Simulation summary

compound & symmetry & case & theory & remark & electron effective mass [m₀] \\
\hline
F3 La2 Lu2 N3 & Pm & - & mBJ & - & 1.44 \\
Mg2SnSiO6 & Cm & - & mBJ & - & 0.60 \\
B2 N1 P1 & C2/m & - & r²SCAN+rVV10 & - & 0.28 \\
Al2GaP2As & Cm & - & AM05 & doubtful & 0.22 \\
AlAsO4 & I-4 & -0.8% biaxial strain in the (001) plane & DFT-PBE & - & 0.64 \\
Bi5AsSe4Te5 & P3m1 & - & DFT (r2SCAN) & doubtful: the gap is so narrow that the bands may be inverted & 0.36 \\
Cl4 Cu1 Sc1 & P2/m & same cell size and shape as CuInCl4 & PBE+D3(BJ) & doubtful & 1.83 \\
Mo1 S1 Se3 W1 & P3m1 & biaxially strained by -1.5% in the (0001) plane & GFN1-xTB (tight binding) & - & 1.06 \\
BaCuOF & P4/nmm & - & DFT-PBE & - & 0.43 \\
Be1 Cd2 Mg1 Se4 & Pmm2 & - & DFT (LDA) & - & 0.13 \\
Cl4 Cu1 Sb1 & C2/m & - & DFT (LDA) & - & 0.63 \\
SnSSe & P-3m1 & +1.5% biaxial strain in the (0001) plane, other dimensions held & DFT (LDA) & - & 0.31 \\